Computed values

Within r²SCAN, tetragonal RhRuScTi (P4mm, #99) is found to have an interband ε2 (0.5 eV) of 69, an interband ε2 (0.75 eV) of 47, an interband ε2 (1 eV) of 43, an interband ε2 (1.25 eV) of 36, an interband ε2 (1.5 eV) of 29 and an interband ε2 (2 eV) of 19.
rhombohedral BaCr2HgO8 (R-3, #148) was studied in r²SCAN, where its volume equals 14 Å³/atom.
Within r²SCAN+U shifted to the HSE06 gap, rhombohedral CoNaO6Sr3 (R-3c, #167) is found to have a theoretical onset above band gap of 0.05 eV, an onset of direct absorption at 10 per μm of 2.27 eV, a direct absorption at 589 nm of 0.00 per μm and an efficiency of an ideal solar cell 0.5 μm thick by direct absorption of 18.4 %.
triclinic FeMg2O11V3 (P-1, #2) was studied in r²SCAN+U, where its field gradient Vzz (Fe) equals 5.10 ×10²¹ V/m² and its field gradient's asymmetry (Fe) equals 0.55.